{"formula": "zirconium nickel silicide ZrNi2Si2", "sg": "I4/mmm, tetragonal", "case": "Mo dopant on a Zr site (Mo_Zr), 1 in 5", "xc": "r2SCAN meta-GGA", "lattice constant a [Å]": 3.686, "lattice constant c [Å]": 9.785, "mean distance from the doped site to its 16 nearest neighbours [Å]": 2.945, "change in volume per atom [%]": -1.958}
{"formula": "intermetallic ScZrPd4Ga2", "sg": "P-6m2, hexagonal", "case": "Ag dopant on a Pd site (Ag_Pd) (next to 3 Ga, 4 Pd, 3 Sc and 1 Zr), 1 in 16", "xc": "r2SCAN meta-GGA", "lattice constant a [Å]": 4.293, "lattice constant c [Å]": 8.572, "mean distance from the doped site to its 11 nearest neighbours [Å]": 2.828, "change in volume per atom [%]": 0.560}
{"formula": "cadmium chromium fluoride CdCrF6", "sg": "R-3, rhombohedral", "case": "Bi dopant on a Cd site (Bi_Cd), 1 in 4", "xc": "r2SCAN meta-GGA", "lattice constant a [Å]": 5.148, "lattice constant c [Å]": 14.24, "mean distance from the doped site to its 6 nearest neighbours [Å]": 2.267, "change in volume per atom [%]": 2.308}
{"formula": "intermetallic Zr3TaCr8", "sg": "Cm, monoclinic", "xc": "r2SCAN meta-GGA", "lattice constant a [Å]": 8.634, "lattice constant b [Å]": 4.986, "lattice constant c [Å]": 8.641}